Calculated properties

formula	symmetry	system	method	remark	result
gupeiite (Fe3Si)	-	Cr_{Si} defect, 1/8 substitution	r2SCAN meta-GGA	doubtful	substitution energy 1.35 eV
Sc4Rh3Cu	P4/mmm	V_{Cu}^0 defect, 32 atoms per supercell, pure elements as reference	r2SCAN meta-GGA	doubtful	defect formation energy 1.20 eV
AcZnPO	P4/nmm	(100) surface, 14.3 Å film	PBEsol+U	doubtful: it includes the strain energy of another functional's geometry	surface energy 0.92 J/m²
(10-10) TaAs surface	P6_3/mmc	14.4 Å thick	r2SCAN meta-GGA	-	work function 4.45 eV
(100) AcOBr surface	P4/nmm	8.5 Å thick	HSE12	-	computed band gap 5.21 eV
Li6VSbO8	P2	-	r2SCAN meta-GGA	-	volume 8.9 Å³ per atom
Ti4Sb4Te3Se	C2	-	DFT (PBEsol)	-	computed band gap 0.00 eV
MgZn2S3	I-4m2	Zn_{Mg}^0 defect, 30 atoms per supercell, pure elements as reference	DFT-LDA	doubtful: it includes the strain energy of another functional's geometry	defect formation energy 1.43 eV
Ir3Ge7-type Mo3Sb7	-	W_{Mo} defect, x_W = 8.33%	r2SCAN meta-GGA	-	lattice constant a 9.620 Å; mean distance from the doped site to its 9 nearest neighbours 2.848 Å; change in volume per atom -0.004 %
Rh3Al	I4/mmm	Pb substituting for Al, 1 in 8	HSE06 hybrid DFT	-	substitution energy 2.38 eV
YMnGe	-	(001) film, about 14 Å thick (on the ordered crystal's own axes), with Mg for the outermost Y	HISS	-	density of states within about 0.2 eV of the Fermi level 0.228 states/eV per atom; spin polarisation near the Fermi level -47.90 %; largest spin moment on one atom 4.051 μB
BaIrCu	C2/m	-	PET-OMat-S (machine-learned potential)	-	lowest optical phonon at the zone centre (negative if imaginary) 58.82 cm⁻¹